Computed values

V2HfP(100) slab [Cmcm], 8.3 Å film by BEEF-vdW -> density of states within about 0.2 eV of the Fermi level 0.848 states/eV per atom